Computed values

formula & space group & system & method & result \\
\hline
Ta$_2$Te & P4/nmm & two-dimensional crystal, 1L nanosheet & LDA & E$_{vac}$ − E$_F$ 4.08 eV \\
Cu2WP2Cl2 & Fmm2 & - & r²SCAN+D3(BJ) & average electron effective mass 1.19 m0 \\
Ce$_2$I$_2$Te & R$\bar{3}$m & two-dimensional crystal, 1L nanosheet & PBE+D3(BJ) & density of states within about 0.2 eV of the Fermi energy 2.585 states/eV per atom; spin polarisation near the Fermi level 81.89 %; maximum atom-resolved spin moment 1.050 μ_B \\
NbMoS2Se2 & P-6m2 & neutral Mo vacancy, 24-atom cell & PBE+D3(BJ) & density of states within about 0.4 eV of the Fermi energy 0.681 states/eV per atom \\